Calculations on KTlSe (space group Pnma) with DD-r²SCANH with spin-orbit coupling yield a difference between the lowest direct and fundamental band gaps (E_dir − E_g) in DD-r2SCANH of 0.08 eV. With DD-r²SCANH with spin-orbit coupling, we obtain for Sn2GeO6 (space group P42/mnm) a difference between the lowest direct and fundamental band gaps (E_dir − E_g) in DD-r2SCANH of 0.00 eV. With DD-r²SCANH with spin-orbit coupling, we obtain for La2GaN3 (space group C2/c) a difference between the lowest direct and fundamental band gaps (E_dir − E_g) in DD-r2SCANH of 0.13 eV. With DD-r²SCANH with spin-orbit coupling, we obtain for LiMgIn3P4 (space group I222) a difference between the lowest direct and fundamental band gaps (E_dir − E_g) in DD-r2SCANH of 0.00 eV. With DD-r²SCANH with spin-orbit coupling, we obtain for Cu2CdSiTeSe3 (space group Cm) a difference between the lowest direct and fundamental band gaps (E_dir − E_g) in DD-r2SCANH of 0.00 eV. With DD-r²SCANH with spin-orbit coupling, we obtain for SnP2Se3S3 (space group R3) a difference between the lowest direct and fundamental band gaps (E_dir − E_g) in DD-r2SCANH of 0.06 eV. With DD-r²SCANH with spin-orbit coupling, we obtain for RaPbF6 (space group Cmme) a difference between the lowest direct and fundamental band gaps (E_dir − E_g) in DD-r2SCANH of 0.13 eV. With DD-r²SCANH with spin-orbit coupling, we obtain for Cu2Ga3AsSe2S2 (space group I-4m2) a difference between the lowest direct and fundamental band gaps (E_dir − E_g) in DD-r2SCANH of 0.00 eV. With DD-r²SCANH with spin-orbit coupling, we obtain for MgZn3O4 (space group Pm-3m) a difference between the lowest direct and fundamental band gaps (E_dir − E_g) in DD-r2SCANH of 1.25 eV. With DD-r²SCANH with spin-orbit coupling, we obtain for CdAl4P4S (space group I-4) a difference between the lowest direct and fundamental band gaps (E_dir − E_g) in DD-r2SCANH of 0.17 eV. With DD-r²SCANH with spin-orbit coupling, we obtain for CaGaB3O7 (space group Cmme) a difference between the lowest direct and fundamental band gaps (E_dir − E_g) in DD-r2SCANH of 0.18 eV. Calculations on Mg2ZnF6 (space group P42/mnm) with DD-r²SCANH with spin-orbit coupling yield a difference between the lowest direct and fundamental band gaps (E_dir − E_g) in DD-r2SCANH of 0.25 eV. Calculations on LiYMgWN4 (space group Pna21) with DD-r²SCANH with spin-orbit coupling yield a difference between the lowest direct and fundamental band gaps (E_dir − E_g) in DD-r2SCANH of 0.26 eV. With DD-r²SCANH with spin-orbit coupling, we obtain for Mg2Pt3O8 (space group P63mc) a difference between the lowest direct and fundamental band gaps (E_dir − E_g) in DD-r2SCANH of 0.02 eV. Calculations on barium aluminum niobate (space group Fm-3m) with DD-r²SCANH with spin-orbit coupling yield a difference between the lowest direct and fundamental band gaps (E_dir − E_g) in DD-r2SCANH of 0.00 eV. Calculations on Mg4Te3S (space group Pmm2) with DD-r²SCANH with spin-orbit coupling yield a difference between the lowest direct and fundamental band gaps (E_dir − E_g) in DD-r2SCANH of 0.00 eV. Calculations on RbSbF4 (space group Ama2) with DD-r²SCANH with spin-orbit coupling yield a difference between the lowest direct and fundamental band gaps (E_dir − E_g) in DD-r2SCANH of 0.11 eV. With DD-r²SCANH with spin-orbit coupling, we obtain for CuAlTeSe (space group I212121) a difference between the lowest direct and fundamental band gaps (E_dir − E_g) in DD-r2SCANH of 0.00 eV. With DD-r²SCANH with spin-orbit coupling, we obtain for B2AsP (space group I-42d) a difference between the lowest direct and fundamental band gaps (E_dir − E_g) in DD-r2SCANH of 0.21 eV. With DD-r²SCANH with spin-orbit coupling, we obtain for CaBi2O6 (space group P-31m) a difference between the lowest direct and fundamental band gaps (E_dir − E_g) in DD-r2SCANH of 0.17 eV. With DD-r²SCANH, we obtain for Be4B6O13 (space group I-43m) a difference between the lowest direct and fundamental band gaps (E_dir − E_g) in DD-r2SCANH of 0.00 eV. With DD-r²SCANH with spin-orbit coupling, we obtain for ZnAlON (space group P3m1) a difference between the lowest direct and fundamental band gaps (E_dir − E_g) in DD-r2SCANH of 0.00 eV. With DD-r²SCANH with spin-orbit coupling, we obtain for Ag4CdP12 (space group P21/c) a difference between the lowest direct and fundamental band gaps (E_dir − E_g) in DD-r2SCANH of 0.16 eV. Calculations on Cs3TlHf2O6 (space group Ama2) with DD-r²SCANH with spin-orbit coupling yield a difference between the lowest direct and fundamental band gaps (E_dir − E_g) in DD-r2SCANH of 0.00 eV. Calculations on Mg2Sb3(BF4)4F9 (space group P3) with DD-r²SCANH with spin-orbit coupling yield a difference between the lowest direct and fundamental band gaps (E_dir − E_g) in DD-r2SCANH of 0.07 eV. Calculations on ZrSn2O6 (space group C2/m) with DD-r²SCANH with spin-orbit coupling yield a difference between the lowest direct and fundamental band gaps (E_dir − E_g) in DD-r2SCANH of 0.10 eV. Calculations on CZGSe (space group I-4) with DD-r²SCANH with spin-orbit coupling yield a difference between the lowest direct and fundamental band gaps (E_dir − E_g) in DD-r2SCANH of 0.00 eV. With DD-r²SCANH with spin-orbit coupling, we obtain for RuOsSi4 (space group Cmce) a difference between the lowest direct and fundamental band gaps (E_dir − E_g) in DD-r2SCANH of 0.01 eV. With DD-r²SCANH, we obtain for CaNiCo2O6 (space group C2/m) a difference between the lowest direct and fundamental band gaps (E_dir − E_g) in DD-r2SCANH of 0.07 eV. Calculations on Mg2SnGeN4 (space group Pmn21) with DD-r²SCANH with spin-orbit coupling yield a difference between the lowest direct and fundamental band gaps (E_dir − E_g) in DD-r2SCANH of 0.00 eV. With DD-r²SCANH with spin-orbit coupling, we obtain for Cs3GaO3 (space group P21/c) a difference between the lowest direct and fundamental band gaps (E_dir − E_g) in DD-r2SCANH of 0.00 eV. Calculations on TeSe2 (space group C2) with DD-r²SCANH with spin-orbit coupling yield a difference between the lowest direct and fundamental band gaps (E_dir − E_g) in DD-r2SCANH of 0.04 eV.